1. SiOₓ (amorphous, x = 1.75, cell formula Si₄₀O₇₀), reaction Si-Si + HBr → Si-Br + H-Si of one molecule with one Si-Si bond, at one 2.38 Å bond picked as typical, with the attacked Si bonded to 3 O and 1 Si, and the leaving Si to 3 O and 1 Si at angles of 107°, 108° and 118° to the bond, before the molecule comes: r²SCAN+rVV10 (remark: the glass is a bond-switching model) partial charge of the attacked silicon from Bader analysis 2.44 e, leaving Si Bader charge 2.54 e
2. amorphous Hf2Si2O5N2, reaction Si-O + H2 → Si-H + H-O of one molecule with one Si-O bond, at one 1.63 Å bond picked for a low product, with the attacked Si bonded to 1 O and 3 N, and the leaving O to 1 Si and 2 Hf at angles of 123° and 126° to the bond, in the product: r²SCAN+rVV10 (remark: a learned potential made the glass; other bonds change too) partial charge of the attacked silicon from Bader analysis 3.00 e, leaving O Bader charge -1.35 e, Bader charge of the molecule's attacking hydrogen -0.70 e, AIM charge on the hydrogen atom being transferred 0.66 e
3. Si₄O₅N₂ in the amorphous state, reaction Si-N + HCl → Si-Cl + H-N of one molecule with one Si-N bond, transition state, 1.71 Å bond chosen as representative, attacked site SiO_1N_3, leaving N bound to 3 Si at 113° and 119° to the reacting bond: r²SCAN+rVV10 (remark: a learned potential made the glass; the highest of 2 saddles; the attacked bond doesn't fully break) partial charge of the attacked silicon from Bader analysis 3.13 e, leaving N Bader charge -2.16 e, q_Bader(Cl of the molecule) -0.66 e, AIM charge on the hydrogen atom being transferred 0.46 e
4. B/P co-doped amorphous silica (3 B and 2 P per 14 Si, Si₂₈B₆P₄O₇₅ supercell), reaction Si-O + HCl → Si-Cl + H-O of one molecule with one Si-O bond, in the product structure for one 1.61 Å bond of the attacked SiO4 unit, selected for low transition-state energy, the leaving O bridging 2 Si at an angle of 140°: r²SCAN+rVV10 (remark: the glass is a bond-switching model; the attacked bond doesn't fully break) partial charge of the attacked silicon from Bader analysis 3.22 e, leaving O Bader charge -1.57 e, q_Bader(Cl of the molecule) -0.76 e, AIM charge on the hydrogen atom being transferred 0.70 e